First-principles data

PBEsol gives the (11-20) surface of CdZnNCl (R3m) (5.2 Å film) an ionisation energy of 5.03 eV.